[DFT-r2SCAN] Ag5 Ba6 Pd1 [No. 65]: single-crystal elastic constant C44 = 11.2 GPa, single-crystal elastic constant C55 = 10.9 GPa, single-crystal elastic constant C66 = 12.3 GPa
[DFT-r2SCAN] Cd1 S2 Zn1 [No. 8]: electron effective mass mn* (density of states) = 0.18 m_e, Nc at room temperature = 1.9e+18 cm^-3, ΔE to next CB = 1.42 eV, effective hole mass = 0.76 m_e, density of states effective mass of holes = 1.1 m_e, effective valence band density of states (300 K) = 3.1e+19 cm^-3
[DFT-r2SCAN] Sr4Cu3Ag [Pmm2]: electronic DOS at the Fermi energy = 0.58 per eV per atom
[DFT-r2SCAN] Ag15 Al4 In1 [No. 123]: product of resistivity and electron mean free path along the least favourable axis = 10.9 ×10⁻¹⁶ Ω m²
[DFT-r2SCAN] Ta5W6Mo [Immm]: product of resistivity and electron mean free path along the least favourable axis = 9.03 ×10⁻¹⁶ Ω m²
[DFT-HSE06] As1 P4 Y1 [No. 11]: theoretical smallest direct gap = 1.26 eV, theoretical Eg (with SOC) = 0.79 eV
[r2SCAN+rVV10] SnN2I2 [C2/m]: conduction-band effective mass along b = 0.28 m_e, me*[100] = 0.29 m_e, electron effective mass along the c axis = 36 m_e
[DFT-r2SCAN] Ca1 Cu4 O24 Re3 Sr8 [No. 221]: total spin magnetic moment with spin-orbit coupling = 1.00 μB per formula unit
[DFT-r2SCAN] Cu1 Ni1 Zr1 [No. 63]: Zr 4d partial density of states at the Fermi level per eV per Zr atom = 0.72, Ni 3d partial density of states at the Fermi level per eV per Ni atom = 0.32, Cu 3d partial density of states at the Fermi level per eV per Cu atom = 0.13
[r2SCAN+rVV10] La5Ge2Sb2 [Cmce]: modulus of rigidity (G) = 21.2 GPa, modulus of elasticity = 54.6 GPa, transverse contraction ratio = 0.29, crystallographic density Dx = 6.42 g/cc, bulk modulus under hydrostatic loading = 42.8 GPa, universal anisotropy index A^U = 3.9
[DFT-r2SCAN] N1 O2 Sr1 W1 [No. 1]: electronic DOS at the Fermi energy = 0.15 per eV per atom
[DFT-r2SCAN] Bi1 O7 P2 [No. 4]: principal component of the electric field gradient at the bismuth site = 11.0 ×10²¹ V/m², bismuth electric field gradient (EFG) asymmetry parameter = 0.49, magnitude of the Bi quadrupole coupling constant = 112 MHz, maximum bismuth nuclear quadrupole resonance (NQR) frequency = 18.3 MHz
[r2SCAN+rVV10 shifted to the HSE06 gap] In2 Se2 Te1 [No. 12]: zero-frequency electronic refractive index = 3.14, ion-clamped dielectric constant = 9.87, index of refraction n for 589 nm light = 3.69, static electronic birefringence = 0.181, birefringence at 589 nm = 0.759, photon energy at which the direct absorption coefficient reaches 1 μm⁻¹ = 1.15 eV
[r2SCAN+rVV10] Bi4 Sn1 Sr1 [No. 12]: plasma energy ħω_p = 2.82 eV, RMS Fermi velocity = 5.29 ×10⁵ m/s, ρ·λ = 35.2 ×10⁻¹⁶ Ω m², ħω_p,min = 2.51 eV, maximum plasma energy ħω_p = 3.17 eV, ρλ along the most favorable axis = 30.0 ×10⁻¹⁶ Ω m²
[DFT-HSE06] Ba6 O1 S15 Ti5 [No. 20]: theoretical bandgap energy = 1.50 eV
[DFT-r2SCAN] Pd6Ag5Bi [Immm]: product of resistivity and electron mean free path along the least favourable axis = 19.7 ×10⁻¹⁶ Ω m²